{"compound": "amorphous 10:1:1 indium-gallium-zinc oxide", "system": "In atom (neighbours O at 2.11, 2.11, 2.11, 2.23, 2.26 and 2.30 Å; nearest metal Ga at 3.02 Å; 5.13 Å from the defect) at an O vacancy (charge +1; the missing O was bonded to 2 In and 1 Ga; nearest metals Ga at 2.0 Å, In at 2.3 Å, In at 2.7 Å, Zn at 3.6 Å and Ga at 3.8 Å)", "method": "LAK on r²SCAN geometries", "remark": "a learned potential made the glass; this form is never the stable one in HSE06", "integrated s spin density within the atom's PAW sphere [electrons]": 0.002, "p component of the local spin magnetization in the PAW sphere [electrons]": 0.002, "d-orbital spin population in the atom's PAW sphere [electrons]": 0.001}
{"compound": "non-crystalline In-Zn oxide of metal composition In:Zn = 2:1", "system": "O atom (neighbours Zn at 1.91 Å (which has 5 O), Zn at 1.94 Å (4 O), In at 2.15 Å (4 O); 2.87 Å from the defect) at an O vacancy (charge +1; the missing O was bonded to 3 In; nearest metals In at 1.5 Å, In at 1.9 Å, In at 3.4 Å, Zn at 3.5 Å and In at 3.5 Å)", "method": "DFT-r2SCAN", "remark": "a learned potential made the glass; it may ionize in a larger cell; this form is never the stable one in HSE06", "integrated s spin density within the atom's PAW sphere [electrons]": 0.005, "p component of the local spin magnetization in the PAW sphere [electrons]": 0.055}
{"compound": "amorphous 1:4:1 indium-gallium-zinc oxide", "system": "In atom (neighbours O at 2.13, 2.14, 2.15 and 2.20 Å; nearest metal Ga at 3.12 Å; 1.36 Å from the defect) at an O vacancy (charge +1; the missing O was bonded to 1 In and 2 Ga; nearest metals In at 1.4 Å, Ga at 1.8 Å, Ga at 3.2 Å, Ga at 3.3 Å and Ga at 3.4 Å)", "method": "HSE06 on r²SCAN geometries", "remark": "a learned potential made the glass; this form is never the stable one in HSE06", "integrated s spin density within the atom's PAW sphere [electrons]": 0.073, "p component of the local spin magnetization in the PAW sphere [electrons]": 0.054, "d-orbital spin population in the atom's PAW sphere [electrons]": 0.013}
{"compound": "amorphous 1:2:1 indium-gallium-zinc oxide", "system": "Ga atom (neighbours O at 1.84, 1.87 and 1.91 Å; nearest metal Ga at 3.04 Å; 1.8 Å from the defect) with the most spin in its sphere at an O vacancy (charge +1; the missing O was bonded to 1 In, 2 Ga and 1 Zn; nearest metals Ga at 1.8 Å, In at 1.9 Å, Ga at 2.5 Å, Zn at 2.6 Å and Ga at 3.8 Å)", "method": "LAK on r²SCAN geometries", "remark": "a learned potential made the glass; this form is never the stable one in HSE06", "integrated s spin density within the atom's PAW sphere [electrons]": 0.080, "p component of the local spin magnetization in the PAW sphere [electrons]": 0.085, "d-orbital spin population in the atom's PAW sphere [electrons]": 0.006}
{"compound": "non-crystalline In-Zn oxide of metal composition In:Zn = 1:3", "system": "In atom (neighbours O at 2.08, 2.08, 2.09 and 2.09 Å; nearest metal Zn at 3.08 Å; 4.33 Å from the defect) at an O vacancy (charge +1; the missing O was bonded to 1 In and 3 Zn; nearest metals In at 1.9 Å, Zn at 2.0 Å, Zn at 2.1 Å, Zn at 2.3 Å and Zn at 3.4 Å)", "method": "DFT-r2SCAN", "remark": "a learned potential made the glass; it may ionize in a larger cell; this form is never the stable one in HSE06", "integrated s spin density within the atom's PAW sphere [electrons]": 0.004, "p component of the local spin magnetization in the PAW sphere [electrons]": 0.001, "d-orbital spin population in the atom's PAW sphere [electrons]": 0.000}
{"compound": "amorphous 1:1:4 indium-gallium-zinc oxide", "system": "Zn atom (neighbours O at 1.98, 2.08, 2.09 and 2.16 Å; nearest metal Zn at 2.75 Å; 1.79 Å from the defect) at an O vacancy (charge +1; the missing O was bonded to 2 Ga and 1 Zn; nearest metals Ga at 1.6 Å, Zn at 1.8 Å, Ga at 2.0 Å, Ga at 3.3 Å and Ga at 3.4 Å)", "method": "LAK on r²SCAN geometries", "remark": "a learned potential made the glass; it may ionize in a larger cell; this form is never the stable one in HSE06", "integrated s spin density within the atom's PAW sphere [electrons]": 0.019, "p component of the local spin magnetization in the PAW sphere [electrons]": 0.017, "d-orbital spin population in the atom's PAW sphere [electrons]": 0.016}
{"compound": "non-crystalline Ga-Zn oxide of metal composition Ga:Zn = 1:2", "system": "Zn atom (neighbours O at 1.91, 1.96, 1.99 and 2.03 Å; nearest metal Zn at 2.94 Å; 4.34 Å from the defect) at an O vacancy (charge +1; the missing O was bonded to 1 Ga and 3 Zn; nearest metals Ga at 2.0 Å, Zn at 2.2 Å, Zn at 2.3 Å, Zn at 2.7 Å and Zn at 3.3 Å)", "method": "DFT-r2SCAN", "remark": "a learned potential made the glass; this form is never the stable one in HSE06", "integrated s spin density within the atom's PAW sphere [electrons]": 0.003, "p component of the local spin magnetization in the PAW sphere [electrons]": 0.002, "d-orbital spin population in the atom's PAW sphere [electrons]": 0.002}
{"compound": "non-crystalline Ga-Zn oxide of metal composition Ga:Zn = 1:1", "system": "Ga atom (neighbours O at 1.81, 1.85, 1.91 and 1.94 Å; nearest metal Ga at 2.87 Å; 3.19 Å from the defect) at interstitial H (charge 0; as H on metal; nearest metals Zn at 1.8 Å, Zn at 1.9 Å, Ga at 2.5 Å, Ga at 3.2 Å and Zn at 3.5 Å)", "method": "HSE06 on r²SCAN geometries", "remark": "a learned potential made the glass; the structure isn't a minimum in HSE06; this form is never the stable one in HSE06", "integrated s spin density within the atom's PAW sphere [electrons]": -0.001, "p component of the local spin magnetization in the PAW sphere [electrons]": -0.002, "d-orbital spin population in the atom's PAW sphere [electrons]": 0.000}
{"compound": "a-InGaZnO4 at a low density of 5.53 g/cm³", "system": "H atom (neighbours Ga at 1.58 Å (which has 3 O), In at 2.13 Å (4 O); nearest O at 2.59 and 2.79 Å) at an O vacancy holding one H (charge 0; as H on metal; the missing O was bonded to 1 In and 2 Ga; nearest metals Ga at 1.7 Å, In at 2.3 Å, Ga at 2.5 Å, Ga at 3.5 Å and Zn at 3.6 Å)", "method": "LAK on r²SCAN geometries", "remark": "a learned potential made the glass; it may ionize in a larger cell; this form is never the stable one in HSE06", "integrated s spin density within the atom's PAW sphere [electrons]": 0.014}
{"compound": "non-crystalline Ga-Zn oxide of metal composition Ga:Zn = 2:1", "system": "Zn atom (neighbours O at 1.89, 1.95, 1.97 and 2.01 Å; nearest metal Zn at 3.01 Å; 4.72 Å from the defect) at an O vacancy holding one H (charge 0; as H on metal; the missing O was bonded to 3 Ga; nearest metals Ga at 1.7 Å, Ga at 1.9 Å, Ga at 2.2 Å, Zn at 3.1 Å and Ga at 3.1 Å)", "method": "DFT-r2SCAN", "remark": "a learned potential made the glass; this form is never the stable one in HSE06", "integrated s spin density within the atom's PAW sphere [electrons]": 0.003, "p component of the local spin magnetization in the PAW sphere [electrons]": 0.003, "d-orbital spin population in the atom's PAW sphere [electrons]": 0.003}
{"compound": "amorphous 2:1:3 indium-gallium-zinc oxide", "system": "In atom (neighbours O at 2.02, 2.14, 2.15, 2.20 and 2.20 Å; nearest metal Zn at 2.85 Å; 2.49 Å from the defect) at an O vacancy (charge +1; the missing O was bonded to 1 In, 1 Ga and 2 Zn; nearest metals Ga at 1.8 Å, Zn at 2.2 Å, Zn at 2.3 Å, In at 2.5 Å and Zn at 3.5 Å)", "method": "LAK on r²SCAN geometries", "remark": "a learned potential made the glass; this form is never the stable one in HSE06", "integrated s spin density within the atom's PAW sphere [electrons]": 0.001, "p component of the local spin magnetization in the PAW sphere [electrons]": 0.001, "d-orbital spin population in the atom's PAW sphere [electrons]": 0.003}
{"compound": "amorphous 3:2:1 indium-gallium-zinc oxide", "system": "O atom (neighbours Ga at 1.88 Å (which has 4 O), In at 2.30 Å (6 O), In at 2.36 Å (6 O), In at 2.54 Å (6 O); H at 2.13 Å; 2.13 Å from the defect) at interstitial H (charge 0; as H on metal; nearest metals Ga at 1.9 Å, In at 2.4 Å, In at 2.5 Å, In at 2.6 Å and Ga at 2.9 Å)", "method": "LAK on r²SCAN geometries", "remark": "a learned potential made the glass; this form is never the stable one in HSE06", "integrated s spin density within the atom's PAW sphere [electrons]": 0.006, "p component of the local spin magnetization in the PAW sphere [electrons]": 0.180}
{"compound": "amorphous In-Ga oxide (In:Ga = 1:2)", "system": "H atom (neighbours In at 1.93 Å (which has 4 O), In at 2.03 Å (4 O); nearest O at 2.77 and 2.79 Å) at an O vacancy holding one H (charge 0; as H on metal; the missing O was bonded to 2 In and 1 Ga; nearest metals In at 1.8 Å, Ga at 1.9 Å, In at 2.4 Å, Ga at 3.2 Å and Ga at 3.3 Å)", "method": "DFT-r2SCAN", "remark": "a learned potential made the glass; it may ionize in a larger cell; this form is never the stable one in HSE06", "integrated s spin density within the atom's PAW sphere [electrons]": 0.044}
{"compound": "amorphous 1:3:6 indium-gallium-zinc oxide", "system": "Ga atom (neighbours O at 1.82, 1.83, 1.87 and 1.87 Å; nearest metal Ga at 2.95 Å; 2.91 Å from the defect) at interstitial H (charge 0; as H on metal; nearest metals Zn at 1.8 Å, Zn at 1.8 Å, Ga at 2.9 Å, Ga at 2.9 Å and Zn at 3.2 Å)", "method": "DFT-r2SCAN", "remark": "a learned potential made the glass; the structure isn't a minimum in HSE06; this form is never the stable one in HSE06", "integrated s spin density within the atom's PAW sphere [electrons]": -0.001, "p component of the local spin magnetization in the PAW sphere [electrons]": -0.002, "d-orbital spin population in the atom's PAW sphere [electrons]": 0.000}
{"compound": "amorphous 1:3:2 indium-gallium-zinc oxide", "system": "Ga atom (neighbours O at 1.81, 1.83, 1.88 and 1.91 Å; nearest metal Zn at 2.85 Å; 4.44 Å from the defect) at an O vacancy (charge +1; the missing O was bonded to 1 Ga and 3 Zn; nearest metals Zn at 1.4 Å, Ga at 1.6 Å, Ga at 3.2 Å, Zn at 3.2 Å and Ga at 3.6 Å)", "method": "DFT-r2SCAN", "remark": "a learned potential made the glass; this form is never the stable one in HSE06", "integrated s spin density within the atom's PAW sphere [electrons]": 0.001, "p component of the local spin magnetization in the PAW sphere [electrons]": 0.001, "d-orbital spin population in the atom's PAW sphere [electrons]": 0.001}
{"compound": "amorphous Ga-Zn oxide (Ga:Zn = 5:1)", "system": "Ga atom (neighbours O at 1.87, 1.91, 2.01 and 2.17 Å; nearest metal Ga at 2.73 Å; 1.85 Å from the defect) with the most spin in its sphere at an O vacancy holding one H (charge 0; as H on metal; the missing O was bonded to 3 Ga and 1 Zn; nearest metals Ga at 1.6 Å, Ga at 1.9 Å, Ga at 2.3 Å, Zn at 2.7 Å and Ga at 3.4 Å)", "method": "HSE06 on r²SCAN geometries", "remark": "a learned potential made the glass; this form is never the stable one in HSE06", "integrated s spin density within the atom's PAW sphere [electrons]": 0.112, "p component of the local spin magnetization in the PAW sphere [electrons]": 0.104, "d-orbital spin population in the atom's PAW sphere [electrons]": 0.010}
{"compound": "amorphous 3:1:2 indium-gallium-zinc oxide", "system": "Zn atom (neighbours O at 1.94, 2.10, 2.10, 2.11 and 2.19 Å; H at 1.89 Å; nearest metal Zn at 2.84 Å; 1.89 Å from the defect) at interstitial H (charge 0; as H on metal; nearest metals Zn at 1.7 Å, Zn at 1.9 Å, Zn at 2.7 Å, In at 3.0 Å and Zn at 3.1 Å)", "method": "LAK on r²SCAN geometries", "remark": "a learned potential made the glass; the structure isn't a minimum in HSE06; this form is never the stable one in HSE06", "integrated s spin density within the atom's PAW sphere [electrons]": -0.004, "p component of the local spin magnetization in the PAW sphere [electrons]": 0.001, "d-orbital spin population in the atom's PAW sphere [electrons]": 0.034}
{"compound": "non-crystalline In-Ga oxide of metal composition In:Ga = 1:5", "system": "O atom (neighbours Ga at 1.81 Å (which has 5 O), Ga at 1.89 Å (3 O), Ga at 2.09 Å (5 O); 3.28 Å from the defect) at an O vacancy holding one H (charge 0; as H on metal; the missing O was bonded to 3 Ga; nearest metals Ga at 1.9 Å, Ga at 1.9 Å, Ga at 2.0 Å, Ga at 3.1 Å and Ga at 3.6 Å)", "method": "HSE06 on r²SCAN geometries", "remark": "a learned potential made the glass; this form is never the stable one in HSE06", "integrated s spin density within the atom's PAW sphere [electrons]": 0.004, "p component of the local spin magnetization in the PAW sphere [electrons]": 0.047}
{"compound": "amorphous Ga2O3", "system": "O atom (neighbours Ga at 1.80 Å (which has 4 O), Ga at 1.81 Å (5 O), Ga at 1.89 Å (4 O); 2.72 Å from the defect) at an O vacancy (charge +1; the missing O was bonded to 3 Ga; nearest metals Ga at 1.7 Å, Ga at 1.9 Å, Ga at 2.4 Å, Ga at 3.3 Å and Ga at 3.6 Å)", "method": "LAK on r²SCAN geometries", "remark": "a learned potential made the glass; this form is never the stable one in HSE06", "integrated s spin density within the atom's PAW sphere [electrons]": 0.007, "p component of the local spin magnetization in the PAW sphere [electrons]": 0.040}
{"compound": "amorphous 4:1:1 indium-gallium-zinc oxide", "system": "In atom (neighbours O at 2.04, 2.05, 2.05 and 2.09 Å; nearest metal Zn at 3.24 Å; 4.51 Å from the defect) at an O vacancy (charge +1; the missing O was bonded to 1 In, 1 Ga and 2 Zn; nearest metals Ga at 1.7 Å, Zn at 2.3 Å, In at 2.4 Å, Zn at 2.5 Å and Zn at 3.3 Å)", "method": "DFT-r2SCAN", "remark": "a learned potential made the glass; it may ionize in a larger cell; this form is never the stable one in HSE06", "integrated s spin density within the atom's PAW sphere [electrons]": 0.002, "p component of the local spin magnetization in the PAW sphere [electrons]": 0.001, "d-orbital spin population in the atom's PAW sphere [electrons]": 0.000}
{"compound": "non-crystalline In-Ga oxide of metal composition In:Ga = 2:1", "system": "In atom (neighbours O at 2.15, 2.16, 2.19, 2.20 and 2.32 Å; nearest metal In at 3.09 Å; 2.14 Å from the defect) with the most spin in its sphere at an O vacancy (charge +1; the missing O was bonded to 4 In; nearest metals In at 2.1 Å, In at 2.2 Å, In at 2.3 Å, In at 2.7 Å and Ga at 3.6 Å)", "method": "LAK on r²SCAN geometries", "remark": "a learned potential made the glass; this form is never the stable one in HSE06", "integrated s spin density within the atom's PAW sphere [electrons]": 0.069, "p component of the local spin magnetization in the PAW sphere [electrons]": 0.065, "d-orbital spin population in the atom's PAW sphere [electrons]": 0.009}
{"compound": "amorphous 2:1:1 indium-gallium-zinc oxide", "system": "Ga atom (neighbours O at 1.86, 1.87, 1.96 and 2.08 Å; H at 1.70 Å; nearest metal In at 3.08 Å; 1.7 Å from the defect) at an O vacancy holding two H (charge +1; as two H on metals; the missing O was bonded to 1 In, 1 Ga and 1 Zn; nearest metals Zn at 1.7 Å, Ga at 2.0 Å, In at 2.3 Å, Ga at 2.8 Å and Zn at 3.6 Å)", "method": "HSE06 on r²SCAN geometries", "remark": "a learned potential made the glass; the structure isn't a minimum in HSE06; this form is never the stable one in HSE06", "integrated s spin density within the atom's PAW sphere [electrons]": 0.012, "p component of the local spin magnetization in the PAW sphere [electrons]": 0.029, "d-orbital spin population in the atom's PAW sphere [electrons]": 0.014}
{"compound": "non-crystalline In-Zn oxide of metal composition In:Zn = 1:1", "system": "In atom (neighbours O at 2.08, 2.10, 2.14, 2.27 and 2.32 Å; nearest metal In at 3.23 Å; 3.03 Å from the defect) at interstitial H (charge 0; as H on metal; nearest metals Zn at 1.7 Å, In at 2.1 Å, Zn at 2.4 Å, Zn at 2.9 Å and In at 3.0 Å)", "method": "HSE06 on r²SCAN geometries", "remark": "a learned potential made the glass; the structure isn't a minimum in HSE06; this form is never the stable one in HSE06", "integrated s spin density within the atom's PAW sphere [electrons]": -0.002, "p component of the local spin magnetization in the PAW sphere [electrons]": -0.002, "d-orbital spin population in the atom's PAW sphere [electrons]": 0.000}
{"compound": "amorphous In-Ga-Zn oxide (In:Ga:Zn = 1:1:2)", "system": "In atom (neighbours O at 2.11, 2.16, 2.20, 2.25, 2.25 and 2.26 Å; nearest metal Zn at 3.03 Å; 4.66 Å from the defect) at an O vacancy (charge +1; the missing O was bonded to 1 In, 1 Ga and 2 Zn; nearest metals Ga at 1.7 Å, Zn at 2.2 Å, In at 2.4 Å, Zn at 2.9 Å and Ga at 3.2 Å)", "method": "DFT-r2SCAN", "remark": "a learned potential made the glass; this form is never the stable one in HSE06", "integrated s spin density within the atom's PAW sphere [electrons]": 0.002, "p component of the local spin magnetization in the PAW sphere [electrons]": 0.002, "d-orbital spin population in the atom's PAW sphere [electrons]": 0.001}